First-principles data

* non-crystalline SiO2 carrying 4.1 OH per nm² of surface, C atom (in C8H20HfO4; bonded to 3 H and C; C-C 1.52 Å; one of 3 alike) of reacted Hf(OEt)4 (split into C6H15HfO3 (on O) and C2H5O (on Si)), coverage 0.34 per nm²: r2SCAN ΔSCF on r2SCAN+rVV10 geometries (remark: not checked against measurements; one small patch, and a learned potential made the glass; the surface is metastable, as it has a lower form; other products may be lower) initial-state part of the C 1s shift (relative to C bonded to 3 H and C in gaseous Hf(OEt)4) 0.03 eV
* surface-hydroxylated (0001) α-Al2O3 (areal density of bridging OH = 15.3 nm⁻²), C atom (in C5HF6O2, which has no bond to the surface; bonded to O and 2 C; one of 2 alike) of reacted hexafluoroacetylacetone (enol) (split into C5HF6O2 (with no bond to the surface) and H (on O)), coverage 0.73 per nm²: r2SCAN ΔSCF on r2SCAN+rVV10 geometries (remark: not checked against measurements; other products may be lower) initial-state part of the C 1s shift (relative to C bonded to O and 2 C in gaseous Hhfac, a mean over 2 such atoms) -1.81 eV
* adsorbate-free Al(111), C atom (bonded to 3 H and C; one of 4 alike) of intact adsorbed Si(OEt)4, coverage 0.91 per nm²: r2SCAN ΔSCF on r2SCAN+rVV10 geometries (remark: not checked against measurements) initial-state part of the C 1s shift (relative to C bonded to 3 H and C in gaseous Si(OEt)4, after adding the adsorbate-free surface's work function) 1.25 eV
* adsorbate-free Co(0001), C atom (bonded to 3 H and N; one of 2 alike) of intact adsorbed 1,3-dimethylimidazol-2-ylidene, coverage 1.19 per nm²: r2SCAN ΔSCF on r2SCAN+rVV10 geometries (remark: not checked against measurements) initial-state part of the C 1s shift (relative to C bonded to 3 H and N in gaseous IMe, after adding the adsorbate-free surface's work function) 1.79 eV
* Ru(0001), with a quarter layer of O in hcp hollows (2×2), C atom (bonded to 2 H, N and C; one of 2 alike) of intact adsorbed SiH3(NEt2), coverage 0.99 per nm²: r2SCAN ΔSCF on r2SCAN+rVV10 geometries (remark: not checked against measurements; at best metastable, as a reacted form is lower) initial-state part of the C 1s shift (relative to C bonded to 2 H, N and C in gaseous SiH3(NEt2), after adding the adsorbate-free surface's work function) 0.92 eV
* pristine (001) facet of C54-type TiSi2, C atom (bonded to 3 H and C; one of 3 alike) of intact adsorbed SiH3(NiPr2), coverage 0.64 per nm²: r2SCAN ΔSCF on r2SCAN+rVV10 geometries (remark: not checked against measurements; the thin slab distorts; the surface is metastable, as it has a lower form; a bond of the surface opens) C 1s core-level shift in the initial-state approximation (referenced to C bonded to 3 H and C in gas-phase SiH3(NiPr2), with the pre-adsorption work function added) -0.02 eV
* adsorbate-free Cu(111), C atom (bonded to 3 H and C; one of 3 alike) of intact adsorbed tBuNHNH2, coverage 1.14 per nm²: r2SCAN ΔSCF on r2SCAN+rVV10 geometries (remark: not checked against measurements) initial-state part of the C 1s shift (relative to C bonded to 3 H and C in gaseous tBuNHNH2, a mean over 3 such atoms, after adding the adsorbate-free surface's work function) 1.96 eV
* bare TiN(100), C atom (in C12H29N3Ta; bonded to N and 3 C) of the adsorbed product of the step Ta(NtBu)(NEt2)3 → Ta(NtBu)(NEt2)2* + NEt2*, coverage 0.86 per nm²: r2SCAN ΔSCF on r2SCAN+rVV10 geometries (remark: not checked against measurements; the product may have lower forms) initial-state part of the C 1s shift (relative to C bonded to N and 3 C in gaseous Ta(NtBu)(NEt2)3, after adding the adsorbate-free surface's work function) 0.66 eV
* (111) surface of iridium with 25% of its fcc hollows occupied by oxygen in a 2×2 superstructure, C atom (bonded to 3 H and N; C-N 1.45 Å; one of 4 alike) of intact adsorbed ZrCp(NMe2)3, coverage 0.98 per nm²: r2SCAN ΔSCF on r2SCAN+rVV10 geometries (remark: not checked against measurements) initial-state part of the C 1s shift (relative to C bonded to 3 H and N in gaseous ZrCp(NMe2)3, after adding the adsorbate-free surface's work function) 1.46 eV
* monoclinic zirconium dioxide, C_O-Sr_Zr complex, charge +2, on the O site with 3 Zr at 2.05 to 2.16 Å, atom: C with 2 O at 1.31 to 1.32 Å and 2 Zr at 2.36 to 2.64 Å, part of the defect: r2SCAN ΔSCF (remark: such values missed their lab check) C 1s BE shift due to initial-state effects, relative to the C_i defect at q = +4 -3.42 eV
* amorphous HfO2 with 6.7 OH per nm², C atom (bonded to 3 H and N; one of 4 alike) of intact adsorbed SiMe2(NMe2)2, coverage 0.84 per nm²: r2SCAN ΔSCF on r2SCAN+rVV10 geometries (remark: not checked against measurements; one small patch, and a learned potential made the glass) initial-state shift ΔE_init(C 1s) relative to C bonded to 3 H and N in a free SiMe2(NMe2)2 molecule 0.16 eV
* wurtzite aluminum nitride in P63mc, no. 186, C_N-Li_Al complex, charge -1, atom: C with 3 Al at 1.93 Å and 1 Li at 2.49 Å, part of the defect: r2SCAN ΔSCF (remark: such values missed their lab check) initial-state component of the C 1s XPS chemical shift, referenced to carbon substituting for nitrogen in the -1 charge state 3.11 eV
* clean Ge(100)-p(2×2) with buckled dimers, C atom (in C4H10AlO; bonded to H, O and 2 C) of the adsorbed product of the step AlMe2(OiPr) → AlMe(OiPr)* + Me*, coverage 0.78 per nm²: r2SCAN ΔSCF on r2SCAN+rVV10 geometries (remark: not checked against measurements; the product may have lower forms) initial-state part of the C 1s shift (relative to C bonded to H, O and 2 C in gaseous AlMe2(OiPr)) 1.60 eV
* β-Si3N4(0001) with 6.0 NH2 and 6.0 NH per nm², C atom (in C5HF6O2, which has no bond to the surface; bonded to O and 2 C; one of 2 alike) of reacted hexafluoroacetylacetone (enol) (split into C5HF6O2 (with no bond to the surface) and H (on N)), coverage 0.67 per nm²: r2SCAN ΔSCF on r2SCAN+rVV10 geometries (remark: not checked against measurements; other products may be lower) initial-state part of the C 1s shift (relative to C bonded to O and 2 C in gaseous Hhfac, a mean over 2 such atoms) -2.40 eV